Computed values

PBEsol gives GaCr$_{2}$As in P2$_{1}$ an a-axis lattice constant of 4.691 Å, a cell length b of 4.700 Å, a c of 4.756 Å, a mass density of 7.879 g/cm³, an average nearest-neighbor distance of 2.382 Å and a conventional-cell β of 92.12 degrees. HSE06 gives ScBN2 in P3m1 a theoretical band gap of 3.28 eV. MACE-MPA-0 (machine-learned potential) gives Cu$_{2}$AgCo in P2 a Voigt–Reuss–Hill shear modulus of 46.56 GPa, a polycrystalline Young's modulus (Hill) of 124.8 GPa, a Poisson's ratio from the Hill-averaged bulk and shear moduli of 0.340, a polycrystalline longitudinal sound velocity of 4.593 km/s, a transverse sound velocity v$_{t}$ of the polycrystalline aggregate of 2.262 km/s and a Debye temperature Θ$_{D}$ from the average sound velocity of 318.3 K. mBJ gives ilmenite-type manganese metastannate in R$\bar{3}$ a maximum spin magnetic moment on a single atom of 4.611 μ_B. PBEsol predicts that molybdenum mononitride in P6$_{3}$/mmc (uniaxial strain ε = +1.6% along [11$\bar{2}$0]) has a c of 11.27 Å, a mass density of 9.213 g/cm³, an average nearest-neighbor distance of 2.144 Å, a minimum first-shell distance around Mo of 2.128 Å, a longest Mo–neighbour distance in the first coordination sphere of 2.198 Å and a mean transverse strain ε$_{trans}$ of -0.373 %. Measurements on unstrained MoN (hexagonal) find a density of 9.18 g/cm³ (theoretical density). HSE06@PBE gives a two-dimensional structure of Sn$_{3}$CaO$_{4}$ (in-plane ε$_{xx}$ = ε$_{yy}$ = +3%) a theoretical band gap of 2.86 eV. HSE06@PBE gives Al$_{2}$GaBP$_{4}$ in Pm a theoretical direct gap E$_{g}$,dir of 1.663 eV. PET-MAD-S 1.6 (machine-learned potential) gives hexagonal K₆ZnTe₄ in P6₃mc (biaxially strained by +1% in the (0001) plane) a V/N of 39.0 Å3/atom. r2SCAN predicts that Sn$_{4}$AgAuNi$_{4}$ in Pm has a density of states within about 0.2 eV of the Fermi energy of 0.324 states/eV per atom. PET-OMat-S+D3(BJ) (machine-learned potential) predicts that Zr$_{3}$Si$_{3}$N$_{8}$ in R$\bar{3}$m has an incompressibility of 219 GPa. PBE gives AlCuLa$_{2}$ in P4/mmm (uniaxial ε_[001] = -1.5%, ε$_{⊥}$ = 0) a density of states within about 0.2 eV of the Fermi energy of 0.869 states/eV per atom, an average Fermi velocity of 3.190 10⁵ m/s, a ΔE vs. the undeformed cell of 1.550 meV atom⁻¹ and a tension-positive uniaxial stress of -1.181 GPa. PBEsol gives BeCd$_{2}$S$_{3}$ in P3m1 a m$_{h}$* (harmonic average over directions) of 0.399 m_0.